{"formula": "MgZnSe2", "sg": "P-4m2", "case": "+1% biaxial strain in the (100) plane", "xc": "HSE06@PBE", "computed band gap Eg [eV]": 2.5}
{"formula": "GeSi5C6", "sg": "P31m, #157", "xc": "hybrid DFT (HSE06)", "computed band gap Eg [eV]": 3.3}
{"formula": "wurtzite zinc sulfide", "sg": "P6_3mc, #186", "case": "started as wurtzite", "lab value": "band gap = 3.91 eV (2H, 2 K, gap at Gamma)", "xc": "WC", "computed band gap Eg [eV]": 2.5}
{"formula": "NbW2Ge3Si3", "sg": "I4mm", "case": "+1% biaxial strain in the (100) plane", "xc": "DFT-PBEsol", "computed band gap Eg [eV]": 0.0}
{"formula": "lead chloride (PbCl2)", "sg": "Fm-3m, #225", "lab value": "PbCl2 (orthorhombic, Pnma): band gap = 4.88 eV (298 K)", "xc": "PBE0@PBE", "computed band gap Eg [eV]": 5.0}
{"formula": "Rb2PbO3", "sg": "Cmcm, #63", "xc": "DFT-PBEsol", "computed band gap Eg [eV]": 1.3}
{"formula": "MgCuO2", "sg": "Amm2, #38", "xc": "DFT (r2SCAN)", "computed band gap Eg [eV]": 0.5}
{"formula": "SnSb2Se2Te2", "sg": "R-3m, #166", "case": "-1.6% biaxial strain in the (0001) plane", "xc": "DFT-PBEsol", "computed band gap Eg [eV]": 0.0}